## Mg(HF2)2 (Fddd, #70)
r²SCAN results
EFG V_zz (Mg): -0.98 ×10²¹ V/m²
Mg quadrupolar asymmetry parameter η_Q: 0.95
abs(C_Q) for Mg: 4.71 MHz
highest NQR transition frequency for Mg: 1.26 MHz
EFG V_zz (H): 0.83 ×10²¹ V/m²
H quadrupolar asymmetry parameter η_Q: 0.01

## CaMo3O(PO4)3 (P2_1/m, #11)
r2SCAN+U results
mean Ca Bader volume: 13.1 Å3
mean Mo Bader volume: 13.5 Å3
mean P Bader volume: 2.8 Å3
mean O Bader volume: 15.2 Å3

## MgZnSnF6 (P312)
r²SCAN results
E_above_hull: 58 meV atom⁻¹
cohesive energy per atom: 4.19 eV per atom
mass density: 4.32 g/cm3
energy of formation including the spin-orbit interaction: -2.881 eV per atom

## Li2PmYS4 (P2/m)
r2SCAN shifted to the HSE06 gap results
zero-frequency electronic refractive index: 2.33
electronic dielectric constant: 5.45
optical constant n at 589 nm: 2.46
long-wavelength refractive-index anisotropy: 0.095
birefringence at 589 nm: 0.115
Abbe no.: 14

## SbAsSe3 (P2_1/m, #11)
r2SCAN+rVV10 results
E_above_hull: 102 meV atom⁻¹
cohesive energy per atom: 2.90 eV per atom
mass density: 5.54 g/cm3
energy of formation including the spin-orbit interaction: -0.106 eV per atom

## MnWO4 (Cmcm, #63)
r2SCAN+U shifted to the HSE06 gap results
a-axis refractive index at 589 nm: 1.97
refractive index n along [010] at λ = 589 nm: 2.01
n_c(589 nm): 1.98
experiment: MnWO4 (huebnerite, P2/c): refractive index 2.22 (at 589 nm)

## Sc4PtZnGa2 (R-3m, #166)
r²SCAN results
ρλ along the worst axis: 18.9 ×10⁻¹⁶ Ω m²

## TiNiGa (P-6m2)
r²SCAN results
average interband ε₂ between 800 and 2500 nm: 26

## BaPtCuZn (R3m, #160)
r²SCAN results
electronic DOS at the Fermi energy: 0.40 per eV per atom

## K2VI5 (C2, #5)
r2SCAN+U+rVV10 results
magnetic moment per atom: 0.0 μ_B/atom

## Ti6CoZn (I4/mmm)
r²SCAN results
3d-projected local density of states at the Fermi level per eV per titanium atom: 0.80
3d-projected local density of states at the Fermi level per eV per cobalt atom: 0.21
3d-projected local density of states at the Fermi level per eV per zinc atom: 0.011

## LiCa2IrO6 (P2_1/c, #14)
r²SCAN results
m(Ir): 0.76 μB